{"formula": "TiWO5 (100)", "sg": "Pmn21", "case": "5.7 Å film", "xc": "GGA-PBEsol", "valence band maximum below the vacuum level [eV]": 7.05}